First-principles data

1. layered hexagonal GaN alloyed with Lu (8.33% of the cation sublattice), flat layers imposed, clamped to the wurtzite phase's (0001) plane at -2% biaxial strain, one quasi-random Ga44Lu4N48 cell: HSE06 on r²SCAN+rVV10 geometries (remark: not checked against measurements) energy referenced to the wurtzite film 595.9 meV per formula unit
2. interstitial O near the Si(110)/SiO2 interface, 0.7 Å into the Si from interface 1, bonded to 2 Si at charge 0, Fermi level at the VBM of Si, against O2 molecules: r²SCAN (remark: one site in one model; not checked against measurements) E_form(q = 0) -3.10 eV
3. hexagonal Li2Pt in P6/mmm: r²SCAN (VASP) (remark: not checked against measurements; the lattice has imaginary phonons at 295 K in one or more functionals) spin-summed Fermi surface area 22.9 Å⁻², average carrier speed at the Fermi level 9.68 ×10⁵ m/s, electronic density of states at the Fermi energy, N(EF) 0.217 states/(eV atom)
4. Cu diffusion along the Σ9 (221)[1-10] STGB in fcc Au: GGA-PBEsol (remark: the same calculation in r2SCAN missed its lab check) energy barrier for migration along [1-10] of the pair formed by Cu on an Au site and an Au vacancy 0.33 eV, energy barrier for migration along [11-4] of the pair formed by Cu on an Au site and an Au vacancy 0.59 eV, activation energy for migration of the Cu interstitial or interstitialcy along [1-10] 0.54 eV
5. orthorhombic Hf0.5Zr0.5O2 between TiN(111) electrodes with 5.6 more O per nm², O atom (bonded to 3 Ti at 2.10 to 2.40 Å and 2 Zr at 2.17 to 2.32 Å; 2.9 Å from the defect's centre; 1.5 Å outside the electrode's outer plane that the polarization points away from) at F on O's site (1.3 Å outside the electrode's outer plane that the polarization points away from) in a stack: PBEsol ΔSCF on r²SCAN geometries (remark: atoms' shifts narrowly missed their lab check; one small model of the interface; the oxide has a head-to-head domain wall) O 1s BE shift vs. the same atom without the defect 0.12 eV, contribution of initial-state effects to the oxygen 1s XPS shift compared with the same atom without the defect 0.10 eV, final-state relaxation contribution to the O 1s BE shift vs. the same atom with no defect 0.02 eV
6. alpha-quartz SiO2 in P3221, Al on Si's site, charge +1, spin 1, about C2 symmetry, nucleus: Si with 4 O at 1.60 to 1.61 Å, 3.73 Å from the atom with the most spin, mean of 2 alike: PBEsol on HSE06 geometries (remark: HSE06, which gave the structure, may spread the hole too far) Voronoi atomic spin population ρ -0.001 electrons
7. Sr2PbGe2 in Cmmm, r2SCAN structure, axes a < c < b: r²SCAN average carrier speed at the Fermi level 8.10 ×10⁵ m/s
8. non-crystalline In–Ga–Zn oxide with [In]:[Ga]:[Zn] = 1:1:2, Zn atom (bonded to 4 O; 2.30 Å from the defect) at interstitial H (charge +1; as a hydroxyl; nearest metals Zn at 2.3 Å, In at 2.5 Å, Zn at 2.6 Å, In at 2.7 Å and Zn at 3.2 Å): HSE06 on r²SCAN geometries (remark: such values missed their lab check; a learned potential made the glass) ⁶⁷Zn quadrupolar coupling constant C_Q -9.8 MHz
9. substitutional Cl at the O site in amorphous InGaZnO4 quenched at 270 K/ps, at an O site originally bonded to Ga at 1.90 Å, Ga at 2.04 Å, In at 2.12 Å, In at 2.30 Å: HSE (remark: a learned potential made the glass; not checked against measurements; one site in one model; includes a lasting rearrangement of the glass) energy of reaction of ½Cl2 with the oxygen vacancy of charge 0 to give a filled site of charge +1 (Fermi level at the bottom of the conduction band, negative if energetically favourable) -1.57 eV, energy of reaction of ½Cl2 with the oxygen vacancy of charge +2 to give a filled site of charge +1 (Fermi level at the bottom of the conduction band, negative if energetically favourable) -0.43 eV
10. Si3N4, N knock-on, β-Si3N4 structure, on a threefold axis, bonded to 3 Si, 182-atom cell at 0 K, kicked along [-0.73 0.22 0.51 1], 40° from pointing at a bonded neighbour, on a line that passes 0.4 Å from the Si atom 4.3 Å ahead, one trajectory after a recoil of 15.7 eV: RPBE on r²SCAN geometries (remark: not checked against measurements) total formation energy of the relaxed residual defects 5.84 eV
11. Y/P co-doped tetragonal Hf0.5Zr0.5O2 (P42/nmc) with 9.38% Y and 9.38% P on the cation sites, stress-free, one quasi-random Hf13Zr13Y3P3O64 cell: LDA (remark: not checked against measurements; the tetragonal cell is distorted, and is tetragonal only on average) short lattice constant of the pseudocubic cell 5.033 Å, second-longest pseudocubic lattice parameter 5.075 Å, longest edge of the pseudocubic cell 5.122 Å
12. baddeleyite (ZrO2), complex of H in an interstitial position and a C substitutional on O, charge +1, on the O site with 3 Zr at 2.05 to 2.16 Å, atom: C with 1 H at 1.09 Å, 1 O at 1.50 Å and 3 Zr at 2.20 to 2.83 Å, part of the defect: r²SCAN ΔSCF (remark: such values missed their lab check) C 1s initial-state CLS vs. C_i (q = +4) -7.50 eV
13. cubic BAs in F-43m, Hf substitutional on B, with the pure elements as reservoirs: HSE (remark: a hybrid suits this metal reservoir poorly; not checked against measurements) defect formation energy with EF halfway between the VBM and CBM 4.03 eV, defect charge state q (EF at midgap) 1 e, E_form at the VBM (q = +1) 3.11 eV, E_form at the VBM (q = 0) 4.49 eV, E_form at the VBM (q = -1) 6.12 eV
14. EtOH adsorbed on bare GaAs(110), coverage 0.74 per nm², intact: r²SCAN+rVV10 surface preparation energy (distortion to the adsorption geometry) 0.13 eV, adsorbate deformation energy 0.04 eV, adsorbate-surface interaction energy relative to the deformed fragments -1.27 eV, non-local van der Waals contribution to the adsorption energy -0.21 eV
15. amorphous HfO2 with 6.7 OH per nm², reaction O-H* + Hf(NMe2)4 → O-Hf(NMe2)3* + HNMe2 (Hf(NMe2)4 = tetrakis(dimethylamido)hafnium) at a full inhibitor layer of 3-hexyne (bound by hexyne + H* → C6H11*; 2.5 per nm²), 1.19 nm² cell, gas at 10 Pa: transition-state theory on rev-vdW-DF2//r²SCAN+rVV10 (remark: not checked against measurements; a surface atom is drawn up, over an unknown barrier; an unconfirmed saddle; one patch of a glass that a learned potential made; the top may be a constrained point on the way into the layer; with estimated vibrations) log10(r_net / s⁻¹) per site at 150 °C, competing reactions neglected -17.8, log10(r_net / s⁻¹) per site at 250 °C, competing reactions neglected -15.4, log10(r_net / s⁻¹) per site at 350 °C, competing reactions neglected -13.8
16. SiCl4 precursor or reactant on an unpassivated cubic TaN (100) surface, distorted, coverage 0.65 per nm², intact: r²SCAN+rVV10 (remark: partly dissociated, with a bond stretched by over 18%; the thin slab distorts; the surface is metastable, as it has a lower form; at best metastable, as a reacted form is lower in r2SCAN+rVV10) shortest Si_ads–Ta_surf bond distance 2.80 Å, shortest Cl_ads–Ta_surf bond distance 2.50 Å, largest change in Si–Cl bond distance upon adsorption 0.475 Å